Ag diffusion along the Cu(111)/Ti(0001) coincidence interface, domain matching at 4:3 surface unit cells, 30° twist, Ti carrying strains of -0.6% and -0.6%; RPBE (remark: the same calculation in r2SCAN missed its lab check; an idealized interface; may depend on the cell's width); relative energy of the Ag interstitial or interstitialcy, referenced to the most stable Ag state there 1.47 eV